Relaxed structures from a DFT study of Zn on Al's site near the interface of amorphous Al2O3 on amorphous InGaZn4O7

They can include metastable forms and reference structures, such as a clean host or a free molecule. Learned potentials proposed many of the starting structures, and made any amorphous part.

A periodic cell (Al51Ga11In11O155Zn45, charge -1), relaxed in r2SCAN:
273
Lattice="11 0 0 0 11 0 0 0 25.5228" pbc="T T T"
Zn 0.59 1.381 0.185
O 8.58 7.675 0.172
O 5.627 3.906 0.253
Al 10.65 4.588 0.355
Zn 5.113 8.724 0.393
Ga 6.737 0.453 0.51
Zn 3.611 3.956 0.543
Zn 10.559 7.83 0.504
O 7.108 9.685 0.585
In 7.513 5.788 0.676
O 3.224 8.754 0.754
Zn 8.663 2.293 1.409
O 3.023 5.554 1.447
O 6.004 7.218 1.435
O 3.932 2.168 1.797
O 10.459 1.58 1.85
O 6.935 1.319 2.121
O 7.834 3.949 2.108
In 7.774 8.427 2.132
O 10.861 4.486 2.15
O 0.802 7.639 2.176
In 5.821 3.18 2.354
Zn 4.463 6.541 2.383
Zn 1.349 5.785 2.496
Zn 2.367 8.873 2.526
O 8.64 6.577 2.604
Zn 10.734 10.893 2.745
Ga 3.07 1.04 3.015
O 9.553 9.375 2.983
O 1.716 10.697 3.022
Zn 0.338 2.802 3.186
O 4.911 4.9 3.342
Zn 10.501 7.716 3.618
O 3.799 7.935 3.621
In 8.975 4.826 3.669
O 6.973 9.584 3.666
O 4.413 0.056 3.794
Zn 6.351 0.612 3.862
O 2.139 2.429 3.904
O 5.617 2.515 4.41
O 1.957 5.502 4.417
Zn 5.288 8.948 4.431
In 3.432 3.897 4.633
Ga 8.685 10.031 4.614
O 10.226 3.391 4.748
O 10.326 0.192 4.78
Zn 5.776 5.763 4.853
O 0.954 8.434 4.931
Zn 1.123 10.389 5.036
O 9.973 6.342 5.066
Zn 2.622 7.333 5.076
O 7.598 5.032 5.318
O 7.712 0.441 5.379
O 6.383 7.398 5.591
Zn 4.297 0.526 5.687
In 0.415 4.865 5.752
O 8.952 8.672 5.841
Zn 9.465 1.582 5.921
Ga 8.163 6.881 5.933
O 4.658 4.66 6.095
O 2.441 0.214 6.202
In 6.487 3.251 6.199
O 5.083 9.771 6.184
O 1.845 3.596 6.673
In 10.788 8.009 6.659
O 3.293 7.722 6.848
Zn 6.656 10.809 6.908
O 5.402 1.462 7.035
Zn 1.538 1.668 6.982
O 8.233 2.47 7.167
Zn 5.365 8.166 7.245
O 0.601 6.183 7.447
Zn 2.819 9.594 7.423
O 10.74 1.483 7.605
O 0.839 9.394 7.712
O 8.757 6.903 7.762
Zn 4.694 5.132 7.973
O 6.265 4.048 8.222
Zn 2.359 6.819 8.251
O 6.764 9.628 8.434
Zn 9.734 2.879 8.549
Ga 1.995 3.835 8.528
O 5.612 6.768 8.544
Zn 4.252 1.186 8.568
Zn 0.082 10.867 8.665
Zn 7.017 2.354 8.793
O 2.584 2.12 8.902
Zn 7.317 5.64 8.852
Zn 10.263 5.738 8.941
O 3.872 10.299 8.928
O 3.137 5.122 9.134
In 8.358 8.526 9.161
O 8.81 4.487 9.35
O 0.413 4.011 9.421
O 9.528 10.158 9.708
O 5.706 1.407 9.931
O 2.446 7.682 9.921
O 8.585 2.055 10.082
Zn 5.706 10.242 10.079
O 10.46 7.143 10.267
O 1.183 10.99 10.297
O 7.54 7.094 10.435
Zn 5.527 7.293 10.399
In 2.856 9.614 10.687
Ga 8.571 0.386 10.833
In 2.171 1.715 10.992
Ga 8.438 3.695 11.105
Ga 1.101 7.262 11.07
Zn 3.476 5.132 11.205
O 6.617 3.916 11.345
O 4.783 8.857 11.26
Ga 5.425 2.485 11.384
Zn 0.418 4.409 11.377
Zn 10.795 9.994 11.419
O 7.185 10.373 11.356
O 3.727 3.207 11.536
Zn 8.996 6.953 11.736
O 3.519 0.323 11.804
O 9.617 4.949 11.849
O 4.948 6.149 11.947
O 1.2 8.817 12.046
O 1.711 5.766 12.065
O 9.779 0.429 12.206
O 0.733 2.673 12.164
O 9.402 8.652 12.653
Zn 6.478 5.314 12.768
O 8.462 2.658 12.883
Zn 4.738 7.851 12.983
Zn 7.738 9.579 13.024
O 5.65 1.63 13.121
Ga 10.189 1.997 13.134
Al 4.14 0.534 13.41
O 8.006 6.236 13.613
Zn 0.015 8.581 13.692
Zn 9.671 5.29 13.802
O 3.015 7.531 13.882
Zn 4.308 3.271 14.029
Al 2.011 6.068 14.027
Ga 7.116 2.431 14.11
Zn 1.578 2.691 14.148
O 6.34 8.324 14.106
O 2.724 4.425 14.234
O 0.228 6.673 14.238
O 3.199 1.663 14.274
O 6.18 4.077 14.325
O 4.232 9.988 14.332
O 0.206 1.257 14.422
O 10.535 3.737 14.395
O 7.205 10.637 14.606
O 1.241 9.629 14.819
Al 2.86 8.925 14.94
Al 7.568 7.314 14.973
Al 5.785 9.761 15.264
Al 0.37 10.996 15.547
O 7.799 1.89 15.756
O 9.04 7.824 15.841
O 9.715 10.421 15.943
Al 8.129 0.182 15.972
Al 5.892 4.772 16.049
O 4.341 5.683 16.011
O 1.83 6.002 15.998
O 4.583 3.234 16.141
Al 10.762 3.766 16.116
Al 0.198 6.709 16.065
Al 2.969 4.415 16.151
O 6.811 6.371 16.227
O 1.496 3.24 16.262
O 5.32 0.154 16.563
O 10.108 5.416 16.591
O 3.181 8.43 16.588
O 6.367 8.899 16.705
O 7.393 4.148 16.963
Al 9.731 8.966 16.962
O 0.918 0.513 17.055
Al 4.828 1.778 17.103
O 0.336 8.201 17.06
O 9.848 2.851 17.238
Al 3.492 6.479 17.404
Al 1.619 1.978 17.537
Al 7.954 2.527 17.526
Al 8.537 5.368 17.529
O 7.736 0.02 17.717
Al 6.406 7.456 17.798
Al 1.926 8.672 17.839
O 3.066 4.706 17.941
O 3.288 1.526 17.954
Al 6.081 10.251 17.997
O 6.156 2.332 18.196
O 5.005 6.556 18.433
O 7.767 6.593 18.563
O 2.401 7.192 18.61
O 9.473 9.428 18.658
O 1.085 2.918 18.926
O 2.228 10.048 18.857
O 8.777 1.897 19.093
Al 10.191 3.063 19.103
O 9.152 4.56 19.076
O 5.982 8.812 19.08
Al 8.942 0.137 19.244
Al 3.338 0.351 19.293
O 5.099 0.131 19.359
Al 2.497 4.169 19.506
Al 5.723 3.076 19.72
O 6.431 4.676 20.029
O 1.105 5.285 20.045
Al 9.996 8.489 20.048
O 3.926 3.071 20.128
Al 8.166 5.604 20.14
Al 5.169 5.914 20.074
O 0.723 8.415 20.122
O 10.68 0.253 20.267
Al 1.997 6.952 20.316
O 9.349 6.962 20.44
Al 1.183 10.14 20.449
O 7.756 10.795 20.547
O 3.546 5.558 20.625
Al 5.035 8.629 20.569
O 2.454 0.404 20.834
Al 6.118 0.333 20.924
O 10.514 3.027 20.935
O 3.301 8.329 20.953
O 5.918 2.068 21.154
O 5.831 7.133 21.188
Al 0.528 4.379 21.42
O 9.502 9.166 21.617
Al 10.753 1.435 21.678
O 5.306 9.946 21.679
Al 4.282 2.604 21.877
O 2.137 3.789 22.04
O 8.333 5.528 21.996
O 1.791 6.656 22.104
Al 9.012 7.277 22.157
Al 8.417 10.474 22.219
O 0.941 10.042 22.384
O 9.238 1.121 22.518
Al 3.251 5.323 22.506
Al 2.352 0.308 22.643
Al 2.939 8.078 22.721
O 3.99 1.121 22.8
O 4.693 4.079 22.817
O 6.844 0.322 22.949
O 1.071 1.621 22.936
O 10.721 4.823 22.948
O 7.629 7.896 22.992
Al 5.958 7.198 23.088
O 4.174 6.826 23.165
O 10.4 7.472 23.25
Al 8.894 4.588 23.349
O 7.509 3.368 23.407
Al 10.604 9.274 23.404
Al 5.084 10.503 23.414
Al 7.899 1.656 23.541
O 3.26 9.815 23.498
Al 0.755 6.348 23.634
Al 1.635 3.309 23.79
O 8.952 9.919 23.878
Al 5.987 4.204 24.04
O 2.208 5.146 24.048
O 5.785 8.812 24.1
O 6.512 5.861 24.199
O 1.916 7.841 24.199
Al 7.732 8.817 24.558
O 2.999 2.803 24.74
Al 2.075 9.488 25.048
O 5.174 0.205 25.122
O 0.352 3.18 25.095
O 9.037 4.724 25.135
O 0.247 9.427 25.107
O 8.077 1.459 25.263
O 0.351 6.123 25.436
O 2.033 0.217 25.516
Zn 3.664 1.24 25.508
Zn 2.591 6.596 25.469

A periodic cell (Al51Ga11In11O155Zn45, charge -1), relaxed in r2SCAN:
273
Lattice="11 0 0 0 11 0 0 0 25.5228" pbc="T T T"
Zn 0.588 1.375 0.183
O 5.631 3.905 0.248
O 8.575 7.662 0.172
Al 10.653 4.582 0.351
Zn 5.117 8.719 0.394
Ga 6.74 0.45 0.509
Zn 3.613 3.951 0.541
Zn 10.559 7.823 0.502
O 7.108 9.68 0.584
In 7.507 5.779 0.658
O 3.228 8.754 0.753
Zn 8.662 2.304 1.402
O 3.024 5.549 1.445
O 6.016 7.203 1.44
O 10.457 1.583 1.845
O 3.935 2.165 1.793
O 6.941 1.326 2.117
O 7.832 3.972 2.099
O 10.862 4.483 2.146
In 7.776 8.424 2.132
O 0.805 7.634 2.168
In 5.821 3.181 2.353
Zn 4.462 6.538 2.383
Zn 1.349 5.783 2.497
Zn 2.362 8.87 2.523
O 8.701 6.61 2.638
Zn 10.735 10.898 2.744
Ga 3.071 1.038 3.012
O 9.551 9.386 2.975
O 1.717 10.698 3.014
Zn 0.34 2.8 3.183
O 4.907 4.897 3.342
Zn 10.475 7.698 3.593
O 3.799 7.933 3.616
In 8.98 4.827 3.67
O 6.971 9.582 3.662
O 4.416 0.057 3.79
Zn 6.355 0.611 3.858
O 2.141 2.428 3.899
O 5.627 2.513 4.404
O 1.954 5.497 4.417
Zn 5.288 8.945 4.428
In 3.428 3.895 4.635
Ga 8.687 10.028 4.609
O 10.226 3.387 4.743
O 10.329 0.191 4.779
Zn 5.772 5.76 4.853
O 0.947 8.426 4.911
Zn 1.121 10.38 5.033
O 9.977 6.333 5.091
Zn 2.617 7.332 5.069
O 7.595 5.029 5.31
O 7.714 0.437 5.376
O 6.381 7.394 5.59
Zn 4.298 0.521 5.684
In 0.415 4.857 5.757
O 8.949 8.668 5.836
Zn 9.466 1.577 5.92
Ga 8.162 6.878 5.932
O 4.658 4.654 6.095
O 2.442 0.209 6.195
In 6.49 3.247 6.195
O 5.083 9.767 6.181
In 10.79 7.998 6.642
O 1.848 3.59 6.671
O 3.29 7.719 6.842
Zn 6.657 10.804 6.904
O 5.404 1.458 7.031
Zn 1.539 1.66 6.981
O 8.235 2.467 7.164
Zn 5.362 8.162 7.241
Zn 2.816 9.59 7.419
O 0.604 6.178 7.451
O 10.741 1.479 7.604
O 0.834 9.392 7.693
O 8.75 6.897 7.762
Zn 4.695 5.126 7.972
O 6.268 4.045 8.219
Zn 2.361 6.816 8.248
O 6.764 9.626 8.431
Zn 9.736 2.875 8.547
Ga 1.996 3.83 8.526
O 5.609 6.765 8.541
Zn 4.253 1.18 8.563
Zn 0.081 10.858 8.659
Zn 7.018 2.35 8.79
Zn 7.318 5.638 8.849
O 2.586 2.115 8.898
Zn 10.264 5.736 8.939
O 3.871 10.295 8.924
O 3.138 5.117 9.133
In 8.358 8.522 9.156
O 8.812 4.483 9.348
O 0.415 4.004 9.42
O 9.528 10.153 9.705
O 5.706 1.403 9.927
O 2.445 7.679 9.917
O 8.585 2.051 10.079
Zn 5.707 10.237 10.076
O 10.46 7.138 10.266
O 1.182 10.984 10.29
O 7.54 7.091 10.433
Zn 5.527 7.289 10.396
In 2.857 9.611 10.684
Ga 8.572 0.382 10.83
In 2.169 1.709 10.987
Ga 8.438 3.691 11.102
Ga 1.101 7.258 11.067
Zn 3.477 5.126 11.204
O 6.616 3.911 11.343
O 4.784 8.853 11.258
Ga 5.425 2.48 11.381
Zn 0.419 4.404 11.375
Zn 10.796 9.989 11.415
O 7.184 10.371 11.354
O 3.726 3.201 11.534
Zn 8.995 6.949 11.733
O 3.517 0.319 11.802
O 9.618 4.944 11.847
O 4.948 6.144 11.945
O 1.2 8.812 12.044
O 1.712 5.762 12.062
O 9.781 0.424 12.203
O 0.734 2.668 12.162
O 9.402 8.648 12.651
Zn 6.478 5.31 12.765
O 8.461 2.652 12.88
Zn 4.738 7.847 12.98
Zn 7.738 9.575 13.021
O 5.649 1.626 13.119
Ga 10.19 1.992 13.131
Al 4.139 0.53 13.408
O 8.006 6.232 13.61
Zn 0.015 8.577 13.689
Zn 9.671 5.285 13.8
O 3.015 7.527 13.879
Zn 4.308 3.265 14.026
Al 2.011 6.063 14.024
Ga 7.116 2.426 14.107
Zn 1.578 2.685 14.144
O 6.34 8.319 14.104
O 2.724 4.42 14.231
O 0.228 6.668 14.235
O 3.199 1.658 14.274
O 6.181 4.073 14.322
O 4.231 9.983 14.329
O 0.206 1.252 14.419
O 10.534 3.732 14.393
O 7.204 10.632 14.602
O 1.241 9.624 14.817
Al 2.86 8.921 14.937
Al 7.568 7.309 14.97
Al 5.785 9.756 15.261
Al 0.37 10.992 15.544
O 7.798 1.885 15.753
O 9.04 7.819 15.839
O 9.714 10.415 15.94
Al 8.129 0.177 15.969
Al 5.892 4.767 16.046
O 4.341 5.678 16.007
O 1.83 5.997 15.994
O 4.583 3.229 16.138
Al 10.762 3.761 16.113
Al 2.969 4.41 16.148
Al 0.198 6.704 16.062
O 6.812 6.365 16.224
O 1.496 3.235 16.258
O 5.32 0.148 16.56
O 10.108 5.411 16.588
O 3.181 8.425 16.585
O 6.367 8.894 16.701
O 7.393 4.142 16.961
Al 9.731 8.961 16.959
O 0.917 0.508 17.052
Al 4.829 1.772 17.099
O 0.336 8.196 17.057
O 9.848 2.846 17.235
Al 3.492 6.474 17.399
Al 1.619 1.973 17.534
Al 7.954 2.521 17.523
Al 8.537 5.362 17.526
O 7.736 0.014 17.714
Al 6.407 7.451 17.794
Al 1.926 8.667 17.836
O 3.066 4.701 17.937
O 3.288 1.52 17.951
Al 6.081 10.245 17.993
O 6.156 2.325 18.193
O 5.006 6.551 18.428
O 7.768 6.587 18.559
O 2.401 7.187 18.606
O 9.474 9.423 18.655
O 1.086 2.912 18.923
O 2.228 10.043 18.854
O 8.777 1.891 19.091
Al 10.191 3.057 19.1
O 9.153 4.554 19.073
O 5.984 8.807 19.076
Al 8.942 0.131 19.241
Al 3.339 0.346 19.29
O 5.099 0.124 19.356
Al 2.498 4.164 19.502
Al 5.723 3.07 19.717
O 6.431 4.67 20.026
O 1.106 5.279 20.042
Al 9.997 8.484 20.045
O 3.927 3.065 20.123
Al 8.166 5.598 20.137
Al 5.17 5.909 20.069
O 0.724 8.409 20.12
O 10.681 0.247 20.265
Al 1.998 6.946 20.312
O 9.35 6.958 20.436
Al 1.184 10.134 20.447
O 7.757 10.789 20.545
O 3.547 5.552 20.62
Al 5.037 8.624 20.565
O 2.456 0.398 20.833
Al 6.119 0.326 20.921
O 10.514 3.021 20.932
O 3.303 8.323 20.949
O 5.918 2.062 21.15
O 5.832 7.127 21.183
Al 0.529 4.371 21.416
O 9.504 9.16 21.615
Al 10.755 1.429 21.675
O 5.31 9.938 21.677
Al 4.281 2.597 21.872
O 2.139 3.783 22.035
O 8.335 5.523 21.992
O 1.792 6.652 22.1
Al 9.013 7.272 22.154
Al 8.418 10.467 22.217
O 0.943 10.036 22.383
O 9.24 1.114 22.516
Al 3.253 5.317 22.501
Al 2.353 0.302 22.643
Al 2.941 8.073 22.718
O 3.992 1.115 22.797
O 4.693 4.072 22.81
O 6.845 0.316 22.947
O 1.072 1.616 22.932
O 10.723 4.817 22.943
O 7.63 7.89 22.988
Al 5.959 7.193 23.081
O 4.176 6.82 23.158
O 10.401 7.466 23.247
Al 8.897 4.58 23.342
O 7.511 3.361 23.402
Al 10.605 9.267 23.402
Al 5.086 10.497 23.413
Al 7.901 1.65 23.538
O 3.263 9.808 23.494
Al 0.756 6.342 23.628
Al 1.639 3.303 23.787
O 8.952 9.911 23.878
Al 5.987 4.197 24.032
O 2.209 5.141 24.043
O 5.786 8.804 24.101
O 6.511 5.854 24.19
O 1.919 7.835 24.196
Al 7.731 8.81 24.556
O 3.006 2.8 24.735
Al 2.077 9.482 25.044
O 5.178 0.201 25.12
O 0.356 3.175 25.091
O 9.039 4.716 25.13
O 0.248 9.418 25.106
O 8.079 1.457 25.26
O 0.352 6.118 25.43
O 2.033 0.215 25.498
Zn 3.665 1.235 25.504
Zn 2.584 6.588 25.468

A periodic cell (Al51Ga11In11O155Zn45, charge -1), relaxed in HSE06:
273
Lattice="11 0 0 0 11 0 0 0 25.5228" pbc="T T T"
Zn 0.57 1.361 0.002
O 5.631 3.897 0.245
O 8.591 7.676 0.172
Al 10.625 4.596 0.319
Zn 5.085 8.764 0.357
Ga 6.729 0.433 0.478
Zn 10.568 7.82 0.502
Zn 3.633 3.917 0.588
O 7.128 9.678 0.563
In 7.494 5.799 0.655
O 3.205 8.933 0.731
Zn 8.692 2.239 1.37
O 3.025 5.554 1.434
O 5.962 7.249 1.374
O 10.525 1.539 1.747
O 3.968 2.108 1.729
O 6.945 1.275 2.093
O 7.875 3.87 2.094
O 10.862 4.489 2.107
In 7.76 8.411 2.103
O 0.81 7.623 2.184
In 5.868 3.145 2.33
Zn 4.476 6.534 2.359
Zn 1.348 5.77 2.481
Zn 2.381 8.872 2.487
O 8.445 6.496 2.559
Zn 10.727 10.873 2.687
Ga 3.105 1.052 2.994
O 9.556 9.339 2.956
O 1.732 10.724 2.953
Zn 0.343 2.797 3.121
O 4.925 4.877 3.302
In 8.965 4.808 3.634
O 3.804 7.932 3.601
O 6.988 9.568 3.641
Zn 10.566 7.764 3.658
O 4.417 0.081 3.813
O 2.178 2.465 3.838
Zn 6.363 0.609 3.854
O 5.702 2.52 4.376
O 1.963 5.508 4.411
Zn 5.317 8.919 4.421
In 3.437 3.928 4.588
Ga 8.685 10.008 4.582
O 10.316 0.188 4.719
O 10.248 3.402 4.693
Zn 5.816 5.711 4.825
O 9.977 6.333 4.992
O 0.972 8.461 4.957
Zn 1.122 10.421 4.98
Zn 2.634 7.348 5.066
O 7.629 5.015 5.317
O 7.726 0.401 5.381
O 6.386 7.367 5.567
Zn 4.264 0.473 5.707
In 0.411 4.862 5.715
O 8.977 8.644 5.795
Zn 9.448 1.537 5.926
Ga 8.171 6.867 5.902
O 4.658 4.633 6.061
O 2.401 0.202 6.204
In 6.487 3.222 6.192
O 5.098 9.743 6.167
O 1.799 3.597 6.679
In 10.784 8.007 6.66
O 3.271 7.721 6.854
Zn 6.637 10.804 6.903
O 5.376 1.45 7.017
Zn 1.525 1.67 7.005
O 8.216 2.445 7.165
Zn 5.337 8.133 7.219
O 0.569 6.176 7.412
Zn 2.766 9.585 7.446
O 10.718 1.455 7.603
O 8.751 6.92 7.739
O 0.803 9.359 7.751
Zn 4.689 5.125 7.946
O 6.262 4.047 8.189
Zn 2.327 6.813 8.253
O 6.758 9.651 8.449
Ga 1.974 3.836 8.527
O 5.611 6.758 8.537
Zn 4.242 1.188 8.574
Zn 9.717 2.86 8.555
Zn 0.06 10.85 8.684
Zn 7.008 2.375 8.81
Zn 7.316 5.638 8.83
O 2.561 2.121 8.899
Zn 10.257 5.732 8.948
O 3.843 10.304 8.924
O 3.127 5.119 9.104
In 8.327 8.528 9.135
O 0.4 4.016 9.427
O 8.795 4.48 9.354
O 9.499 10.137 9.714
O 5.692 1.421 9.933
O 2.437 7.685 9.921
O 8.574 2.054 10.096
Zn 5.699 10.253 10.097
O 10.483 7.109 10.288
O 1.177 10.985 10.303
O 7.546 7.108 10.417
Zn 5.529 7.286 10.398
In 2.848 9.614 10.683
Ga 8.563 0.38 10.837
In 2.162 1.705 10.994
Ga 8.43 3.693 11.117
Ga 1.116 7.254 11.086
Zn 3.475 5.124 11.217
O 4.77 8.853 11.246
Ga 5.408 2.481 11.398
O 6.612 3.9 11.37
Zn 0.405 4.409 11.395
Zn 10.782 9.971 11.415
O 7.168 10.403 11.384
O 3.71 3.198 11.498
Zn 8.995 6.959 11.726
O 3.512 0.321 11.801
O 9.6 4.943 11.865
O 4.951 6.151 11.95
O 1.202 8.813 12.046
O 1.716 5.761 12.08
O 9.782 0.423 12.192
O 0.722 2.661 12.156
O 9.406 8.652 12.657
Zn 6.471 5.306 12.793
O 8.467 2.652 12.91
Zn 4.728 7.862 12.982
Zn 7.74 9.585 13.036
O 5.633 1.641 13.136
Ga 10.189 1.977 13.123
Al 4.122 0.542 13.409
O 7.997 6.245 13.631
Zn 0.022 8.577 13.701
Zn 9.672 5.307 13.821
O 3.015 7.544 13.907
Ga 7.114 2.426 14.126
Zn 4.302 3.254 14.092
Al 2.024 6.075 14.062
O 6.334 8.337 14.107
O 3.169 1.67 14.249
Zn 1.554 2.715 14.162
O 6.172 4.068 14.348
O 2.729 4.434 14.263
O 0.247 6.684 14.273
O 4.223 10.004 14.338
O 0.18 1.276 14.441
O 10.572 3.772 14.408
O 7.203 10.643 14.62
O 1.234 9.653 14.815
Al 7.552 7.329 14.985
Al 2.848 8.947 14.954
Al 5.777 9.775 15.268
Al 0.364 0.012 15.556
O 7.788 1.888 15.777
O 9.009 7.852 15.859
Al 8.116 0.182 15.994
O 4.338 5.675 16.037
O 1.848 6.01 16.031
O 9.711 10.438 15.959
Al 10.776 3.792 16.128
Al 5.889 4.775 16.065
Al 0.224 6.719 16.097
O 4.572 3.223 16.172
Al 2.973 4.409 16.183
O 6.797 6.377 16.232
O 1.5 3.247 16.287
O 5.319 0.167 16.571
O 10.11 5.442 16.602
O 3.163 8.47 16.601
O 6.33 8.899 16.701
O 7.39 4.159 16.96
Al 9.728 8.98 16.967
O 0.934 0.519 17.054
Al 4.825 1.773 17.149
O 0.335 8.223 17.066
O 9.844 2.886 17.234
Al 3.47 6.478 17.417
Al 7.954 2.547 17.528
Al 8.531 5.378 17.529
Al 1.622 1.98 17.56
O 7.727 10.992 17.727
Al 6.393 7.462 17.796
Al 1.924 8.714 17.861
O 3.284 1.526 17.995
O 3.066 4.706 17.968
Al 6.068 10.249 17.996
O 6.161 2.344 18.218
O 4.987 6.577 18.44
O 7.75 6.593 18.562
O 2.377 7.211 18.601
O 9.491 9.438 18.663
O 1.075 2.921 18.94
O 2.22 10.075 18.906
O 8.791 1.886 19.063
Al 10.183 3.076 19.089
O 9.132 4.565 19.068
O 5.994 8.816 19.076
Al 8.943 0.132 19.239
O 5.095 0.135 19.36
Al 3.329 0.372 19.364
Al 2.502 4.171 19.537
Al 5.713 3.071 19.745
O 6.418 4.671 20.031
O 1.101 5.302 20.03
O 3.919 3.044 20.148
Al 8.159 5.619 20.132
Al 5.167 5.915 20.068
Al 10.012 8.504 20.052
O 0.735 8.438 20.158
O 10.681 0.259 20.284
Al 1.994 6.965 20.305
O 9.357 6.973 20.423
Al 1.192 10.163 20.516
O 7.768 10.804 20.545
O 3.552 5.534 20.614
Al 5.049 8.616 20.554
Al 6.128 0.32 20.912
O 2.467 0.396 20.926
O 10.472 3.057 20.913
O 3.33 8.285 20.926
O 5.905 2.048 21.169
O 5.848 7.125 21.177
Al 0.506 4.393 21.39
O 9.491 9.163 21.615
Al 10.726 1.468 21.653
O 5.325 9.934 21.654
Al 4.268 2.563 21.892
O 2.119 3.807 21.999
O 8.331 5.542 21.974
O 1.798 6.661 22.082
Al 9.021 7.29 22.14
Al 8.425 10.479 22.215
O 0.916 10.064 22.445
O 9.224 1.13 22.507
Al 3.247 5.3 22.478
Al 2.98 8.035 22.694
Al 2.287 0.33 22.818
O 4.67 4.038 22.831
O 6.844 0.306 22.939
O 3.975 1.119 22.873
O 1.011 1.703 22.89
O 10.706 4.844 22.918
O 7.645 7.877 22.996
O 4.193 6.776 23.141
Al 5.973 7.18 23.073
O 10.404 7.484 23.241
Al 8.874 4.606 23.332
O 7.503 3.373 23.389
Al 10.599 9.276 23.429
O 3.321 9.717 23.428
Al 5.083 10.453 23.386
Al 7.879 1.659 23.512
Al 0.745 6.35 23.592
Al 1.585 3.345 23.753
O 8.957 9.92 23.879
Al 5.981 4.195 24.03
O 2.178 5.144 24
O 5.802 8.785 24.08
O 6.517 5.843 24.185
O 1.94 7.808 24.184
Al 7.737 8.806 24.55
O 2.898 2.844 24.786
O 2.009 0.269 24.906
Al 2.091 9.464 24.939
O 0.284 3.195 25.036
O 5.163 0.146 25.112
O 9.015 4.758 25.11
O 0.27 9.412 25.136
O 8.048 1.456 25.229
Zn 3.676 1.255 25.35
O 0.353 6.121 25.409
Zn 2.536 6.508 25.429
